First-principles data

compound  symmetry  functional  result
Sc3HfIr4  P4/mmm  r²SCAN, harmonic  lowest optical phonon at Γ (negative if imaginary) by r2SCAN 56 cm⁻¹; highest phonon at Γ without the LO shift by r2SCAN 338 cm⁻¹; lowest phonon among the waves that double the cell (negative if imaginary) by r2SCAN 29 cm⁻¹; most imaginary phonon (negative, or 0 if there is none) by r2SCAN 0 cm⁻¹; top of the phonon spectrum by r2SCAN 341 cm⁻¹; mean phonon frequency by r2SCAN 159 cm⁻¹
TaYSr₂O₆  P2₁/c  r²SCAN, harmonic  lowest optical phonon at Γ (negative if imaginary) by r2SCAN 87 cm⁻¹; highest phonon at Γ without the LO shift by r2SCAN 800 cm⁻¹; lowest phonon among the waves that double the cell (negative if imaginary) by r2SCAN 62 cm⁻¹; most imaginary phonon (negative, or 0 if there is none) by r2SCAN 0 cm⁻¹; top of the phonon spectrum by r2SCAN 800 cm⁻¹; mean phonon frequency by r2SCAN 300 cm⁻¹
Pd3Sn2P  Cmc21  r²SCAN, harmonic  lowest optical phonon at Γ (negative if imaginary) by r2SCAN 30 cm⁻¹; highest phonon at Γ without the LO shift by r2SCAN 314 cm⁻¹; lowest phonon among the waves that double the cell (negative if imaginary) by r2SCAN 38 cm⁻¹; most imaginary phonon (negative, or 0 if there is none) by r2SCAN 0 cm⁻¹; top of the phonon spectrum by r2SCAN 314 cm⁻¹; mean phonon frequency by r2SCAN 144 cm⁻¹
InCo₂Zr₂  P4/mbm  r²SCAN, harmonic  lowest optical phonon at Γ (negative if imaginary) by r2SCAN 100 cm⁻¹; highest phonon at Γ without the LO shift by r2SCAN 261 cm⁻¹; lowest phonon among the waves that double the cell (negative if imaginary) by r2SCAN 66 cm⁻¹; most imaginary phonon (negative, or 0 if there is none) by r2SCAN 0 cm⁻¹; top of the phonon spectrum by r2SCAN 263 cm⁻¹; mean phonon frequency by r2SCAN 156 cm⁻¹
Sb₁₄Te₁₃S₈  R3̄  r²SCAN+rVV10, harmonic  lowest optical phonon at Γ (negative if imaginary) by r2SCAN 16 cm⁻¹; highest phonon at Γ without the LO shift by r2SCAN 241 cm⁻¹; top of the phonon spectrum by r2SCAN 241 cm⁻¹
IrTi₅  Cmmm  r²SCAN, harmonic  lowest optical phonon at Γ (negative if imaginary) by r2SCAN 101 cm⁻¹; highest phonon at Γ without the LO shift by r2SCAN 277 cm⁻¹; lowest phonon among the waves that double the cell (negative if imaginary) by r2SCAN 20 cm⁻¹; most imaginary phonon (negative, or 0 if there is none) by r2SCAN 0 cm⁻¹; top of the phonon spectrum by r2SCAN 291 cm⁻¹; mean phonon frequency by r2SCAN 174 cm⁻¹
Li2Ta4O11  R-3c  r²SCAN+rVV10, harmonic  lowest optical phonon at Γ (negative if imaginary) by r2SCAN 60 cm⁻¹; highest phonon at Γ without the LO shift by r2SCAN 904 cm⁻¹; lowest phonon among the waves that double the cell (negative if imaginary) by r2SCAN 43 cm⁻¹; most imaginary phonon (negative, or 0 if there is none) by r2SCAN 0 cm⁻¹; top of the phonon spectrum by r2SCAN 923 cm⁻¹; mean phonon frequency by r2SCAN 374 cm⁻¹
CsCl-type InPd  -  r²SCAN, harmonic  lowest optical phonon at Γ (negative if imaginary) by r2SCAN 139 cm⁻¹; highest phonon at Γ without the LO shift by r2SCAN 139 cm⁻¹; lowest phonon among the waves that double the cell (negative if imaginary) by r2SCAN 51 cm⁻¹; most imaginary phonon (negative, or 0 if there is none) by r2SCAN 0 cm⁻¹; top of the phonon spectrum by r2SCAN 169 cm⁻¹; mean phonon frequency by r2SCAN 103 cm⁻¹
MgLa₂GeO₆  R3̄  r²SCAN, harmonic  lowest optical phonon at Γ (negative if imaginary) by r2SCAN 43 cm⁻¹; highest phonon at Γ without the LO shift by r2SCAN 725 cm⁻¹; lowest phonon among the waves that double the cell (negative if imaginary) by r2SCAN 65 cm⁻¹; most imaginary phonon (negative, or 0 if there is none) by r2SCAN 0 cm⁻¹; top of the phonon spectrum by r2SCAN 725 cm⁻¹; mean phonon frequency by r2SCAN 341 cm⁻¹
Sc₃Sb₂S  P3̄m1  r²SCAN, harmonic  lowest optical phonon at Γ (negative if imaginary) by r2SCAN 97 cm⁻¹; highest phonon at Γ without the LO shift by r2SCAN 275 cm⁻¹; lowest phonon among the waves that double the cell (negative if imaginary) by r2SCAN 52 cm⁻¹; most imaginary phonon (negative, or 0 if there is none) by r2SCAN 0 cm⁻¹; top of the phonon spectrum by r2SCAN 278 cm⁻¹; mean phonon frequency by r2SCAN 171 cm⁻¹
Ni₂Fe₇  P3̄m1  r²SCAN, harmonic  lowest optical phonon at Γ (negative if imaginary) by r2SCAN 140 cm⁻¹; highest phonon at Γ without the LO shift by r2SCAN 290 cm⁻¹; lowest phonon among the waves that double the cell (negative if imaginary) by r2SCAN 70 cm⁻¹; most imaginary phonon (negative, or 0 if there is none) by r2SCAN 0 cm⁻¹; top of the phonon spectrum by r2SCAN 311 cm⁻¹; mean phonon frequency by r2SCAN 217 cm⁻¹
SnSiO₃  P2/c  r²SCAN, harmonic  lowest optical phonon at Γ (negative if imaginary) by r2SCAN 34 cm⁻¹; highest phonon at Γ without the LO shift by r2SCAN 1149 cm⁻¹; lowest phonon among the waves that double the cell (negative if imaginary) by r2SCAN 25 cm⁻¹; most imaginary phonon (negative, or 0 if there is none) by r2SCAN 0 cm⁻¹; top of the phonon spectrum by r2SCAN 1162 cm⁻¹; mean phonon frequency by r2SCAN 430 cm⁻¹
Ag2BeSiS4  I-4  r²SCAN, harmonic  lowest optical phonon at Γ (negative if imaginary) by r2SCAN 39 cm⁻¹; highest phonon at Γ without the LO shift by r2SCAN 522 cm⁻¹; lowest phonon among the waves that double the cell (negative if imaginary) by r2SCAN 36 cm⁻¹; most imaginary phonon (negative, or 0 if there is none) by r2SCAN 0 cm⁻¹; top of the phonon spectrum by r2SCAN 569 cm⁻¹; mean phonon frequency by r2SCAN 258 cm⁻¹
TaHoN₂  P6₃/mmc  r²SCAN, harmonic  lowest optical phonon at Γ (negative if imaginary) by r2SCAN 88 cm⁻¹; highest phonon at Γ without the LO shift by r2SCAN 673 cm⁻¹; lowest phonon among the waves that double the cell (negative if imaginary) by r2SCAN 54 cm⁻¹; most imaginary phonon (negative, or 0 if there is none) by r2SCAN 0 cm⁻¹; top of the phonon spectrum by r2SCAN 674 cm⁻¹; mean phonon frequency by r2SCAN 355 cm⁻¹
LaHSiO₃  P6̄2c  r²SCAN, harmonic  lowest optical phonon at Γ (negative if imaginary) by r2SCAN 62 cm⁻¹; highest phonon at Γ without the LO shift by r2SCAN 1155 cm⁻¹; lowest phonon among the waves that double the cell (negative if imaginary) by r2SCAN 45 cm⁻¹; most imaginary phonon (negative, or 0 if there is none) by r2SCAN 0 cm⁻¹; top of the phonon spectrum by r2SCAN 1208 cm⁻¹; mean phonon frequency by r2SCAN 519 cm⁻¹
Sn₁₂BeAg₃Hf₂₀  P3̄1m  r²SCAN, harmonic  lowest optical phonon at Γ (negative if imaginary) by r2SCAN 23 cm⁻¹; highest phonon at Γ without the LO shift by r2SCAN 516 cm⁻¹; lowest phonon among the waves that double the cell (negative if imaginary) by r2SCAN -14 cm⁻¹; most imaginary phonon (negative, or 0 if there is none) by r2SCAN -14 cm⁻¹; top of the phonon spectrum by r2SCAN 516 cm⁻¹